DFT results

TiVB4 in P6/mmm; r²SCAN; modulus of elasticity in shear: 264 GPa; E: 601 GPa
Mg2HfN2 in R-3m; r²SCAN+rVV10; modulus of elasticity in shear: 82 GPa; E: 202 GPa